## Ru5NiSi6 in C2/m, #12, -1% uniaxial deformation along [010]
PBEsol+DMFT results
largest local d moment surviving at long times in the paramagnet: 0.129 μ_B
largest instantaneous d-shell moment m_inst: 1.403 μ_B
ratio of the quasiparticle effective mass to the band mass: 1.153

## SrNiP6 in C2/m, #12, lattice fixed to that of SrPdP6
PBEsol+DMFT results
largest local d moment surviving at long times in the paramagnet: 0.000 μ_B
largest instantaneous d-shell moment m_inst: 0.936 μ_B
ratio of the quasiparticle effective mass to the band mass: 1.049

## ZrCrSe4 in P2/m, #10
PBEsol+DMFT results
largest local d moment surviving at long times in the paramagnet: 2.908 μ_B
largest instantaneous d-shell moment m_inst: 3.211 μ_B

## Sr2Fe4GeP3 in Amm2, #38, under +1.5% shear between [100] and [010]
PBEsol+DMFT results
largest local d moment surviving at long times in the paramagnet: 0.248 μ_B
largest instantaneous d-shell moment m_inst: 1.707 μ_B
ratio of the quasiparticle effective mass to the band mass: 1.366

## TaRu2In in Fm-3m, #225, under +6.75% shear between [110] and [001]
PBEsol+DMFT results
largest local d moment surviving at long times in the paramagnet: 0.045 μ_B
largest instantaneous d-shell moment m_inst: 1.459 μ_B
ratio of the quasiparticle effective mass to the band mass: 1.139

## SrCr2O5 in P2_1/m, #11
PBEsol+DMFT results
largest local d moment surviving at long times in the paramagnet: 1.914 μ_B
largest instantaneous d-shell moment m_inst: 2.288 μ_B

## Ru3Ni in Cmmm, #65, lattice fixed to that of Fe3Ni
PBEsol+DMFT results
largest local d moment surviving at long times in the paramagnet: 0.216 μ_B
largest instantaneous d-shell moment m_inst: 1.563 μ_B
ratio of the quasiparticle effective mass to the band mass: 1.335

## CsScMnI6 in P312, #149, +1.5% (0001) biaxial strain
PBEsol+DMFT results
largest local d moment surviving at long times in the paramagnet: 4.849 μ_B
largest instantaneous d-shell moment m_inst: 4.864 μ_B

## Co7Ag in P-6m2, #187, -1.2% uniaxial deformation along [11-20]
PBEsol+DMFT results
largest local d moment surviving at long times in the paramagnet: 0.930 μ_B
largest instantaneous d-shell moment m_inst: 1.643 μ_B
ratio of the quasiparticle effective mass to the band mass: 2.571

## Fe3In4 in C2/m, #12, under 4 GPa
PBEsol+DMFT results
largest local d moment surviving at long times in the paramagnet: 1.487 μ_B
largest instantaneous d-shell moment m_inst: 2.179 μ_B
ratio of the quasiparticle effective mass to the band mass: 3.769

## Ni3Ag6InSb in Cm, #8
PBEsol+DMFT results
largest local d moment surviving at long times in the paramagnet: 0.250 μ_B
largest instantaneous d-shell moment m_inst: 0.977 μ_B
ratio of the quasiparticle effective mass to the band mass: 1.630

## BaPbMnZn2As2O2 in I4mm
PBEsol+DMFT results
largest local d moment surviving at long times in the paramagnet: 4.665 μ_B
largest instantaneous d-shell moment m_inst: 4.697 μ_B

## MnP-type RuP
PBEsol+DMFT results
largest local d moment surviving at long times in the paramagnet: 0.150 μ_B
largest instantaneous d-shell moment m_inst: 1.452 μ_B
ratio of the quasiparticle effective mass to the band mass: 1.232

## AlB2-type NbB2 in P6/mmm, #191
PBEsol+DMFT results
largest local d moment surviving at long times in the paramagnet: 0.074 μ_B
largest instantaneous d-shell moment m_inst: 1.678 μ_B
ratio of the quasiparticle effective mass to the band mass: 1.062

## HfMoNb in P4/nmm
PBEsol+DMFT results
largest local d moment surviving at long times in the paramagnet: 0.133 μ_B
largest instantaneous d-shell moment m_inst: 1.734 μ_B
ratio of the quasiparticle effective mass to the band mass: 1.077

## SrVF6 in Fm-3m, #225
PBEsol+DMFT results
largest local d moment surviving at long times in the paramagnet: 0.975 μ_B
largest instantaneous d-shell moment m_inst: 1.372 μ_B